Simulation summary

crystal & space group & case & functional & remark & result & experiment \\
\hline
Li₂TaNbO₆(010) & Amm2 & 13.3 Å slab & PBE & - & electron affinity 4.3 eV & - \\
MoVS₄ & P6̄m2 & neutral vanadium vacancy, 24-atom cell, chemical potentials of the pure elements & MACE-MPA-0 (machine-learned potential) & doubtful: it includes the strain energy of another functional's geometry & formation energy 4.8 eV & - \\
SnSi₃(112̄0) & P3m1 & hydrogen-terminated film, 6.1 Å thick & PBE & - & ionization potential 5.1 eV & - \\
InGaNSb & R3m & - & PBEsol & - & lattice constant a 3.877 Å; lattice constant c 19.73 Å; density 6.213 g/cm³; mean distance to the nearest neighbour 2.181 Å; shortest distance between two atoms 1.930 Å & - \\
Heusler TiCo2Mn & Fm-3m & (110) surface, 8.3 Å film & r2SCAN & doubtful & work function 4.5 eV & - \\
HfSe2 & - & sheet & PBE & - & theoretical band gap 0.6 eV & - \\
rock-salt cadmium(II) sulfide & - & - & PBEsol & - & longitudinal speed of sound in a polycrystal 4.746 km/s; transverse speed of sound in a polycrystal 2.533 km/s; elastic Debye temperature 311.6 K & CdS (P63mc): longitudinal speed of sound = 4.5 km/s (300 K); CdS (hexagonal, class 6mm, P63mc): transverse speed of sound = 1800 m/s (piezoelectrically stiffened shear mode v4D); CdS (wurtzite, P63mc): Debye temperature = 219 K (0 K) \\
HfTaSi₄(100) & Pmma & 7.2 Å slab & LDA & doubtful & density of states within about 0.2 eV of the Fermi level 0.355 states/eV per atom & - \\
Cr₃TaCN₃ & P3m1 & Si on the C site, 1 of 4 replaced & r2SCAN & - & density of states within about 0.4 eV of the Fermi level 0.485 states/eV per atom & - \\
NbW₂CN₂ & P6̄m2 & Bi on the W site, -2.4% biaxial strain in the (0001) plane (indexed on the ordered cell), 1 in 8 & PBE & doubtful: it includes the strain energy of another functional's geometry & substitution energy 7.9 eV & - \\
orthorhombic germanium monoselenide & - & - & rev-vdW-DF2 & - & formation energy -0.3 eV/atom & formation enthalpy = -50.3 kJ/mol (298.15 K, fluorine combustion calorimetry) \\
In₂SeS & R3m & 2D sheet, 3-layer & HSE06 & doubtful & electron affinity 4.4 eV & - \\